Calculated properties

| compound | space group | system | theory | remark | result |
|---|---|---|---|---|---|
| ordered CdS0.4Se0.4Te0.2 | I-4m2, No. 119 | (100) slab, film thickness 4.3 Å | r2SCAN meta-GGA | - | average nearest-neighbor distance 2.548 Å; separation of the film's two opposite outermost atomic planes 3.508 Å; minimum atomic pair distance r_min 2.464 Å |
| arsenopyrite-type CoSb2 | - | (001) slab, film thickness 8.8 Å | GGA-PBE | - | average nearest-neighbor distance 2.473 Å; separation of the film's two opposite outermost atomic planes 6.723 Å; minimum atomic pair distance r_min 2.440 Å |
| ordered Ga0.5Al0.5As0.5Sb0.5 | R3m, No. 160 | (11-20) slab, film thickness 8.3 Å | GGA-PBEsol | - | average nearest-neighbor distance 2.494 Å; separation of the film's two opposite outermost atomic planes 7.187 Å; minimum atomic pair distance r_min 2.436 Å |
| AgTaO3 | R-3c | (11-20) surface, 8.2 Å film | GGA-PBEsol | - | average nearest-neighbor distance 2.004 Å; separation of the film's two opposite outermost atomic planes 7.497 Å; minimum atomic pair distance r_min 1.857 Å |
| rock-salt HfN | Fm-3m, No. 225 | (001) slab, film thickness 11.3 Å | GGA-PBE | - | average nearest-neighbor distance 2.228 Å; separation of the film's two opposite outermost atomic planes 9.248 Å; minimum atomic pair distance r_min 2.169 Å |
| MgSnO2I2 | Pmm2, No. 25 | 2D sheet, 2L | PBE+D3(BJ) | - | average nearest-neighbor distance 2.359 Å; vertical height h between the lowest and highest atoms 15.40 Å; average layer spacing d_avg 9.108 Å |
| rock-salt LuS | Fm-3m, No. 225 | (110) slab, film thickness 5.6 Å | GGA-PBEsol | - | average nearest-neighbor distance 2.607 Å; separation of the film's two opposite outermost atomic planes 3.858 Å; minimum atomic pair distance r_min 2.556 Å |
| chalcopyrite LiInTe2 | I-42d | (110) surface, 13.8 Å film | GGA-PBE | - | average nearest-neighbor distance 2.762 Å; separation of the film's two opposite outermost atomic planes 12.26 Å; minimum atomic pair distance r_min 2.674 Å |
| Te-I | - | (0001) slab, film thickness 11.9 Å | GGA-PBEsol | doubtful | average nearest-neighbor distance 3.041 Å; minimum atomic pair distance r_min 3.039 Å |
| Ti | P6/mmm, No. 191 | (10-10) slab, film thickness 18.5 Å | GGA-PBE | - | average nearest-neighbor distance 2.669 Å; separation of the film's two opposite outermost atomic planes 16.87 Å; minimum atomic pair distance r_min 2.580 Å |
| GaAlO3 | R-3, No. 148 | (0001) slab, film thickness 4.5 Å | GGA-PBE | - | average nearest-neighbor distance 1.822 Å; separation of the film's two opposite outermost atomic planes 2.805 Å; minimum atomic pair distance r_min 1.800 Å |
| Pt | - | slab cut parallel to the (111) plane, ca. 9 Å thick, outermost platinum exchanged for ruthenium | GGA-PBE | - | average nearest-neighbor distance 2.676 Å; vertical height h between the lowest and highest atoms 6.613 Å; substituent–host nearest-neighbor distance in the film 2.676 Å |
| rock-salt LuBi | - | (001) slab, film thickness 15.3 Å | r2SCAN meta-GGA | - | average nearest-neighbor distance 3.059 Å; separation of the film's two opposite outermost atomic planes 12.73 Å; minimum atomic pair distance r_min 2.995 Å |
| ThAgPO | P4/nmm, No. 129 | (100) slab, film thickness 4.0 Å | r2SCAN meta-GGA | - | average nearest-neighbor distance 2.396 Å; separation of the film's two opposite outermost atomic planes 2.277 Å; minimum atomic pair distance r_min 2.246 Å |
| In4NP2As | R3m | (11-20) surface, 4.1 Å film | GGA-PBE | - | average nearest-neighbor distance 2.371 Å; separation of the film's two opposite outermost atomic planes 2.921 Å; minimum atomic pair distance r_min 2.083 Å |
| Ni2Cu3 | R-3m, No. 166 | (10-11) slab, film thickness 4.4 Å | GGA-PBE | - | average nearest-neighbor distance 2.390 Å; separation of the film's two opposite outermost atomic planes 3.354 Å; minimum atomic pair distance r_min 2.366 Å |
| ordered ZrSi1.5Ge0.5 | C2, No. 5 | (100) slab, film thickness 6.7 Å | GGA-PBE | - | average nearest-neighbor distance 2.634 Å; separation of the film's two opposite outermost atomic planes 4.682 Å; minimum atomic pair distance r_min 2.518 Å |
| Zr2N | P42/mnm | (001) surface, 4.9 Å film | r2SCAN meta-GGA | - | average nearest-neighbor distance 2.126 Å; separation of the film's two opposite outermost atomic planes 3.165 Å; minimum atomic pair distance r_min 2.068 Å |
| W2NbS4Se2 | Cm, No. 8 | 2D sheet, 1 monolayer | PBE+D3(BJ) | - | average nearest-neighbor distance 2.447 Å; vertical height h between the lowest and highest atoms 3.369 Å; a-axis length 3.261 Å; unit-cell parameter b 16.97 Å |
| KI | Pm-3m, No. 221 | (110) slab, film thickness 12.3 Å | GGA-PBE | - | average nearest-neighbor distance 3.694 Å; separation of the film's two opposite outermost atomic planes 9.285 Å; minimum atomic pair distance r_min 3.651 Å |
| ZnWO4 | P2/c | (001) surface, 10.0 Å film | GGA-PBE | - | average nearest-neighbor distance 1.838 Å; separation of the film's two opposite outermost atomic planes 9.616 Å; minimum atomic pair distance r_min 1.790 Å |
| C54 TiSi2 | Fddd | (001) surface, 17.0 Å film | GGA-PBEsol | - | average nearest-neighbor distance 2.511 Å; separation of the film's two opposite outermost atomic planes 14.91 Å; minimum atomic pair distance r_min 2.489 Å |
| AgCuSn | I4/mmm, No. 139 | (001) slab, film thickness 18.9 Å | r2SCAN meta-GGA | - | average nearest-neighbor distance 2.712 Å; separation of the film's two opposite outermost atomic planes 16.36 Å; minimum atomic pair distance r_min 2.674 Å |
| Bi2Te3 | R-3m, No. 166 | 2D sheet, 3L | PBE+D3(BJ) | - | average nearest-neighbor distance 3.096 Å; vertical height h between the lowest and highest atoms 27.80 Å; average layer spacing d_avg 10.13 Å |